Simulation summary

Q: What does OFR2 give for HfTiSi (P-62m)?
A: The density of states within about 0.2 eV of the Fermi level is 0.498 states/eV per atom.

Task: estimate the vdW-DF-cx result for rhombohedral CuGa4Ir2Sr(11-20) (R-3m) (10.6-Å-thick slab).
Answer: density of states within about 0.2 eV of the Fermi level 0.466 states/eV per atom

Q: What does DFT (PBEsol) give for trigonal Mo2Nb4W3(10-10) (P-3m1) (11.7-Å-thick slab) (remark: doubtful)?
A: The density of states within about 0.2 eV of the Fermi level is 0.777 states/eV per atom.

Task: estimate the TASK result for the (010) surface of Zr2CoNi (P21/m) (4.0 Å film).
Answer: density of states within about 0.2 eV of the Fermi level 0.904 states/eV per atom

Task: estimate the HSE06 hybrid DFT result for a (0001) film of Co3Nb (around 14 angstroms thick, outermost cobalt swapped out for iridium).
Answer: density of states within about 0.2 eV of the Fermi level 0.499 states/eV per atom

Q: What does HSE06 hybrid DFT give for the (110) surface of HfZr4Zn (P4/mmm) (4.4 Å film)?
A: The density of states within about 0.2 eV of the Fermi level is 1.029 states/eV per atom.

Task: estimate the r2SCAN meta-GGA result for the (110) surface of MgPd2Cu (Fm-3m) (10.7 Å film) (remark: doubtful).
Answer: density of states within about 0.2 eV of the Fermi level 0.251 states/eV per atom

Q: What does r2SCAN meta-GGA give for orthorhombic CMo3NTa (Imm2)?
A: The density of states within about 0.2 eV of the Fermi level is 0.374 states/eV per atom.

Task: estimate the optB88-vdW result for orthorhombic B4Nb2Sc(010) (Immm) (8.4-Å-thick slab).
Answer: density of states within about 0.2 eV of the Fermi level 0.656 states/eV per atom

Task: estimate the r2SCAN meta-GGA result for trigonal AlAuNiZr(10-10) (P-3m1) (3.7-Å-thick slab).
Answer: density of states within about 0.2 eV of the Fermi level 0.700 states/eV per atom

Task: estimate the DFT (PBEsol) result for hexagonal GeTiZr(10-10) (P-62m) (6.1-Å-thick slab).
Answer: density of states within about 0.2 eV of the Fermi level 1.553 states/eV per atom

Q: What does HSE06 hybrid DFT give for tetragonal Ge4LaSr (I-4m2)?
A: The density of states within about 0.2 eV of the Fermi level is 0.326 states/eV per atom.